With r²SCAN, we obtain for the 151Eu Mössbauer spectrum of EuAu5Ga (I-4m2) an isomer shift at Eu nuclei (EuF3 standard) of -8.9 mm/s, an e²qQ for Eu of -3.99 mm/s, a Vzz at the Eu nucleus of -3.18 ×10²¹ V/m² and an EFG asymmetry parameter η at the Eu site of 0.00.
With r2SCAN+rVV10, we obtain for the 151Eu Mössbauer spectrum of Eu2PI (R-3m) an isomer shift at Eu nuclei (EuF3 standard) of -10.1 mm/s, an e²qQ for Eu of 6.60 mm/s, a Vzz at the Eu nucleus of 5.25 ×10²¹ V/m² and an EFG asymmetry parameter η at the Eu site of 0.00.
Calculations on the 151Eu Mössbauer spectrum of EuTiO3Cl (C2/m) with r²SCAN yield an isomer shift at Eu nuclei (EuF3 standard) of 1.0 mm/s.
With r2SCAN+rVV10, we obtain for the 151Eu Mössbauer spectrum of Rb2EuI4 (Pbam) an isomer shift at Eu nuclei (EuF3 standard) of -13.8 mm/s, an e²qQ for Eu of -8.14 mm/s, a Vzz at the Eu nucleus of -6.48 ×10²¹ V/m² and an EFG asymmetry parameter η at the Eu site of 0.79.
With r²SCAN, we obtain for the 151Eu Mössbauer spectrum of RbEuBeF6 (P21/m) an isomer shift at Eu nuclei (EuF3 standard) of 1.9 mm/s.
With r2SCAN+rVV10, we obtain for the 151Eu Mössbauer spectrum of RbEuSiS4 (P212121) an isomer shift at Eu nuclei (EuF3 standard) of -3.1 mm/s.
With r²SCAN, we obtain for the 151Eu Mössbauer spectrum of EuPdZn (Pnma) an isomer shift at Eu nuclei (EuF3 standard) of -6.1 mm/s, an e²qQ for Eu of 3.77 mm/s, a Vzz at the Eu nucleus of 3.00 ×10²¹ V/m² and an EFG asymmetry parameter η at the Eu site of 0.82.
With r²SCAN, we obtain for the 151Eu Mössbauer spectrum of Pb4Eu3BiO14 (R-3m) an isomer shift at Eu nuclei (EuF3 standard) of 0.3 mm/s.